Computed values

rev-vdW-DF2 predicts that Co(CO)3(NO) adsorbed on Co/Si-terminated CoSi2(110) (remark: a bond is so stretched that an adsorbate may be little more than its pieces; a ligand is bound by another atom than usual) has a shortest adsorbate-to-substrate Co–Si bond distance of 2.25 angstrom, a shortest bond from adsorbate Co to surface Co of 2.55 angstrom, a shortest adsorbate-to-substrate C–Co bond distance of 1.89 angstrom, a shortest adsorbate-to-substrate N–Si bond distance of 1.80 angstrom, a longest cobalt-carbon bond length in the adsorbate of 1.99 angstrom and a longest carbon-oxygen bond length in the adsorbate of 1.17 angstrom.